DFT results

## Ga7AlAs8 in F-43m, Sr on Ga's site, an ordered alloy, on the 24g site with 4 As neighbours at a mean 2.46 Å
DFT-HSE06 results
nearest-neighbour Sr–As distance, charge state 0: 2.83 Å
off-centre displacement of the Sr atom at charge 0: 0.84 Å
nearest-neighbour Sr–As distance, charge state -1: 2.84 Å
off-centre displacement of the Sr atom at charge -1: 0.62 Å